Computed values

A neutral Zn monovacancy in Zn2Ba2AsSbF2 [P4mm] (32-atom supercell) was studied in r²SCAN, where its mean outward relaxation of the nearest neighbours around the defect equals -0.087 Å and its max. displacement of host atoms equals 0.180 Å.
A neutral Al antisite on the Ta site in Al3Zn3Ta2 [Pmmm] (32-atom supercell) was studied in r²SCAN, where its mean outward relaxation of the nearest neighbours around the defect equals -0.030 Å and its max. displacement of host atoms equals 0.050 Å.
Within r²SCAN, a neutral Ni monovacancy (site 2 of 3) in Ni7Co [P-6m2] (24-atom supercell) is found to have a mean outward relaxation of the nearest neighbours around the defect of -0.032 Å and a max. displacement of host atoms of 0.048 Å.
Within r²SCAN, a neutral O monovacancy in NbCrBa2O6 [Fm-3m] (40-atom supercell) (remark: not the ground state) is found to have a mean outward relaxation of the nearest neighbours around the defect of 0.013 Å and a max. displacement of host atoms of 0.095 Å.
Within r²SCAN, a neutral Pt vacancy (next to 4 Ni, 6 Pt and 2 Si) in Pt5Ni2Si [Pbam] (32-atom cell) is found to have a mean outward relaxation of the nearest neighbours around the defect of -0.048 Å and a max. displacement of host atoms of 0.087 Å.
Within r²SCAN, a neutral Cs vacancy (site 3 of 3) in Cs3RbCd2Pb2 [Pm] (32-atom cell) is found to have a mean outward relaxation of the nearest neighbours around the defect of -0.068 Å and a max. displacement of host atoms of 0.724 Å.
Within r2SCAN+D3(BJ), a neutral Br monovacancy in NbCl2BrI [Immm] (30-atom supercell) is found to have a mean outward relaxation of the nearest neighbours around the defect of 0.480 Å and a max. displacement of host atoms of 0.548 Å.
A neutral Te vacancy (3-fold site) in BiTeO4 [Cc] (24-atom cell) was studied in r²SCAN, where its mean outward relaxation of the nearest neighbours around the defect equals -0.080 Å and its max. displacement of host atoms equals 0.841 Å.
A neutral Cu antisite on the Zn site (10-fold site) in SnZn8Cu4 [C2/m] (26-atom supercell) was studied in r²SCAN, where its mean outward relaxation of the nearest neighbours around the defect equals -0.037 Å and its max. displacement of host atoms equals 0.092 Å.
Within r²SCAN, a neutral V vacancy in Ta3VN4 [P-6m2] (32-atom cell) is found to have a mean outward relaxation of the nearest neighbours around the defect of 0.105 Å and a max. displacement of host atoms of 0.140 Å.
A neutral C vacancy (next to 3 Mo and 3 Ta) in Ta3MoC2 [P3m1] (24-atom cell) was studied in r²SCAN, where its mean outward relaxation of the nearest neighbours around the defect equals 0.020 Å and its max. displacement of host atoms equals 0.055 Å.
A neutral Ta monovacancy in TaNiO4 [I41md] (36-atom supercell) was studied in PBEsol, where its mean outward relaxation of the nearest neighbours around the defect equals 0.115 Å and its max. displacement of host atoms equals 0.179 Å.